DFT results

According to r2SCAN+U shifted to the HSE06 gap, orthorhombic SnFeZnO4 [No. 74] has a calculated absorption onset relative to the band gap of 1.82 eV, a photon energy at which the direct absorption coefficient reaches 10 μm⁻¹ of 3.86 eV, an optical absorption coefficient for vertical transitions at a wavelength of 589 nm of 0.52 per μm and a maximum theoretical PV efficiency for a 0.5-micrometer-thick absorber (direct absorption only) of 8.4 %.
At the r2SCAN+U level, orthorhombic V4KO10 [No. 63] shows an unscreened free-carrier plasma energy ħω_p of 0.93 eV, a minimum unscreened plasma energy over polarizations of 0.01 eV, a lowest plasmon frequency of 0.70 eV, an onset of interband transitions of 1.83 eV, a width of the transparent region above the plasmon frequency of 1.13 eV and a solar energy absorption of an opaque layer of 82 %.
According to r2SCAN, orthorhombic RuNiNb [No. 38] has an interband contribution to ε_2 at 3 eV of 28 and an interband contribution to ε_2 at 5 eV of 11.
According to HSE06, cubic GaYCs2I6 [No. 225] has a calculated direct band gap of 3.22 eV, a bandgap calculated with spin–orbit coupling (SOC) of 3.13 eV and a calculated SOC-corrected minimum direct gap of 3.13 eV.